compound  case  theory  remark  result
a free-standing (011) film of 5 cation layers cut from polar orthorhombic (Pmn21) HfO2  indexed on a 3.4 × 5.1 × 3.8 Å cell, 1×2 cell, with 1 × (O²⁻ added on the positive face and O²⁻ taken off on the negative face) per 87 Å² cell  r2SCAN+rVV10  not checked against measurements; it may have no barrier to the lower form; only metastable  relaxation of the metal-layer spacing d_1,2 compared with the bulk crystal (first layer on the positive side of the polarization) -0.8 %; relaxation of the metal-layer spacing d_2,3 compared with the bulk crystal (first layer on the positive side of the polarization) -0.5 %; relaxation of the metal-layer spacing d_3,4 compared with the bulk crystal (first layer on the positive side of the polarization) 0.3 %; relaxation of the metal-layer spacing d_4,5 compared with the bulk crystal (first layer on the positive side of the polarization) -0.8 %
isolated slab with 8 metal-atom layers built from bulk ferroelectric Pca21 ZrO2 in the (111) orientation  c as the polar axis, 4 O removed from each side per 46 Å² cell, 2 F added for every O removed  r2SCAN+rVV10  not checked against measurements  relaxation of the metal-layer spacing d_1,2 compared with the bulk crystal (first layer on the positive side of the polarization) 6.7 %; relaxation of the metal-layer spacing d_2,3 compared with the bulk crystal (first layer on the positive side of the polarization) 0.2 %; relaxation of the metal-layer spacing d_3,4 compared with the bulk crystal (first layer on the positive side of the polarization) 0.6 %; relaxation of the metal-layer spacing d_4,5 compared with the bulk crystal (first layer on the positive side of the polarization) 0.8 %; relaxation of the metal-layer spacing d_5,6 compared with the bulk crystal (first layer on the positive side of the polarization) 0.7 %; relaxation of the metal-layer spacing d_6,7 compared with the bulk crystal (first layer on the positive side of the polarization) 0.7 %
a free-standing (011) film of 12 cation layers cut from non-polar orthorhombic (Pbcn) Hf0.5Zr0.5O2  indexed on a 4.9 × 5.7 × 5.2 Å cell, Hf and Zr in alternate planes, bare  r2SCAN+rVV10  this method missed its lab check  expansion (+) or contraction (−) of the 1–2 cation layer spacing relative to bulk (numbering starts at the face with the higher vacuum level) -19.1 %; expansion (+) or contraction (−) of the 2–3 cation layer spacing relative to bulk (numbering starts at the face with the higher vacuum level) 2.1 %; expansion (+) or contraction (−) of the 3–4 cation layer spacing relative to bulk (numbering starts at the face with the higher vacuum level) 4.0 %; expansion (+) or contraction (−) of the 4–5 cation layer spacing relative to bulk (numbering starts at the face with the higher vacuum level) -2.6 %; expansion (+) or contraction (−) of the 5–6 cation layer spacing relative to bulk (numbering starts at the face with the higher vacuum level) -0.8 %; expansion (+) or contraction (−) of the 6–7 cation layer spacing relative to bulk (numbering starts at the face with the higher vacuum level) 1.4 %